Computed values

According to r2SCAN+rVV10, an isolated Ir adatom on F-passivated Si(111) with one F per top-layer Si atom (remark: the saddle lies beneath the surface; may depend on the cell and k-mesh; an idealized termination) has a Δz from the clean surface's topmost atom, at the saddle point of the hop with the lowest activation energy of -3.92 angstrom and a magnitude of the adatom's Hirshfeld magnetic moment (spin only) at the easiest hop's transition state of 0.00 Bohr magnetons.